Computed values

Task: estimate the DFT-LDA result for Li5AuCl6 (space group C2/m) (keeping the Li5AgCl6 lattice).
Answer: me* 0.75 mₑ